DFT results

r²SCAN run on orthorhombic K2Pd3Se4 in Fddd, neutral Pd antisite on the Se site (PdSe), 36-atom cell finished: theoretical widest band gap in the vicinity of the Fermi level = 0.879 eV, theoretical gap between the highest occupied and lowest unoccupied levels = 0.879 eV
PBEsol run on monoclinic Sn5GeSe12 in C2 finished: density = 4.508 g/cm^3, mean nearest-neighbour distance = 2.497 Å, lattice parameter a = 13.28 Å, unit-cell parameter b = 7.317 Å, unit cell dimension c = 13.90 Å, lattice angle β of the conventional cell = 118.3 deg
r²SCAN run on tetragonal Ta5Mn4Fe in P4/mmm, (110) slab, 4.3 Å film (remark: doubtful) finished: surface formation energy = 2.71 J m⁻²
LDA run on wolframite-type GaTaO4 in P2/c, Na substituting for Ta, 1 in 8 finished: net spin magnetic moment per cell = 4 μ_B, largest atomic spin magnetic moment = 0.703 μ_B
PBEsol run on monoclinic FrVTe2 in C2/c, (001) slab, 8.5 Å film finished: surface formation energy = 0.44 J m⁻²
MACE-MPA-0 (machine-learned potential) run on monoclinic CrRu2 in C2/m finished: G_Hill = 131.8 GPa, Hill-averaged Young's modulus = 338.3 GPa, Hill-averaged Poisson ratio = 0.283, polycrystalline longitudinal elastic wave velocity vl = 6.422 km s⁻¹, transverse sound velocity vt of the polycrystalline aggregate = 3.531 km s⁻¹, Debye temperature derived from elastic moduli = 494.5 K
HISS run on MgBiS2Br, thin (100)-oriented layer, about 13 Å thick (on the ordered crystal's own axes), with In for the outermost Bi finished: theoretical smallest direct gap = 3.042 eV
rVV10 run on rhombohedral GaGeSe in R-3m finished: wavenumber of the lowest-lying optical phonon at the Brillouin zone centre (negative if imaginary) = 44.94 cm⁻¹